Calculated properties

crystal & symmetry & method & energy relative to the Pm-3m structure [meV/atom] \\
\hline
tetragonal PbTiO$_3$ & P4mm, no. 99 & PBEsol & -14.04 \\